* P42/nmc-phase HfO₂ whose cation sites are 6.25% Yb and whose O sites are 1.56% vacant, the vacancies compensating the dopant, no applied stress, one SQS realization with cell contents Hf₃₀Yb₂O₆₃: r2SCAN+rVV10 (remark: this method missed its lab check; functionals disagree widely) mean static relative permittivity at constant strain 56.6, lowest principal clamped static permittivity ε^S 19.5, intermediate principal static κ at fixed strain 72.1, maximum principal value of the clamped static dielectric tensor (constant strain) 78.3
* P42/nmc-phase Hf₀.₅Zr₀.₅O₂ whose cation sites are 6.25% Ga and whose O sites are 1.56% vacant, the vacancies compensating the dopant, in-plane cell vectors of the polar phase's (111) plane scaled by -1% biaxial strain, own orientation of lowest energy, one special quasi-random Hf₁₅Zr₁₅Ga₂O₆₃ cell: PBEsol (remark: the same calculation in r2SCAN+rVV10 missed its lab check; the tetragonal cell is distorted, and is tetragonal only on average) mean static relative permittivity at constant strain 38.2, out-of-plane static permittivity at fixed strain, fourfold axis about 55° from the film normal 41.0, lowest principal clamped static permittivity ε^S 20.2, intermediate principal static κ at fixed strain 44.1, maximum principal value of the clamped static dielectric tensor (constant strain) 50.2
* Pca2₁ Hf₀.₅Zr₀.₅O₂ with 6.25% Ba on cation sites, compensated by vacancies on 3.12% of O sites, no applied stress, one SQS realization with cell contents Hf₁₅Zr₁₅Ba₂O₆₂: LDA mean static relative permittivity at constant strain 23.3, static dielectric constant along the long a axis at fixed strain 21.1, clamped static relative permittivity along b 23.6, ε_33^S (static, polar axis c) 25.3
* polar orthorhombic (Pca21) ZrO2 with Ga on 6.25% of the cation sites, Sc on 6.25% of the cation sites and compensating vacancies on 3.12% of the O sites, stress-free, one quasi-random Zr28Ga2Sc2O62 cell: r2SCAN (remark: the polar phase is strongly distorted; linear only in small fields) mean static relative permittivity at constant strain 35.2, static dielectric constant along the long a axis at fixed strain 21.0, clamped static relative permittivity along b 32.0, ε_33^S (static, polar axis c) 52.5